Computed values

| Formula | System | Theory | Remark | Oxygen-17 quadrupolar coupling C_Q [MHz] |
|---|---|---|---|---|
| amorphous phase of In-Ga-Zn-O with 2:2:1 cation stoichiometry | O atom (bonded to 2 Ga and 1 Zn; 2.92 Å from the defect) at interstitial H (charge +1; as a hydroxyl; nearest metals In at 2.6 Å, Ga at 2.6 Å, In at 2.7 Å, Ga at 2.7 Å and Ga at 3.0 Å) | HSE06 on r2SCAN geometries | such values missed their lab check; a learned potential made the glass | 6.21 |
| amorphous phase of In-Ga-Zn-O with 1:2:1 cation stoichiometry | O atom (bonded to 1 In and 2 Ga; 3.85 Å from the defect) at interstitial H (charge +1; as a hydroxyl; nearest metals Ga at 2.3 Å, Zn at 2.4 Å, Ga at 2.5 Å, Zn at 2.7 Å and Ga at 2.9 Å) | LAK on r2SCAN geometries | such values missed their lab check; a learned potential made the glass | 4.38 |